Simulation summary

Q: What does r2SCAN on HSE06 geometries give for arsenic substituting for nitrogen complexed with iron substituting for gallium (As_{N}–Fe_{Ga}) in gallium(III) nitride (charge +2, spin 5/2, about Cs symmetry, nucleus: Fe with 3 N at 1.91 Å and 1 As at 2.32 Å, part of the defect and with the most spin) (remark: transition-metal guests' couplings missed their lab check; a state with opposed spins is lower; not HSE06's ground state; not a gapped ground state in this method; the orbital term is left out, and may be large)?
A: The isotropic ⁵⁷Fe hyperfine coupling constant A_iso is -5.82 MHz and the axial component T of the ⁵⁷Fe hyperfine tensor (A∥ = a_iso + 2T) is -2.44 MHz.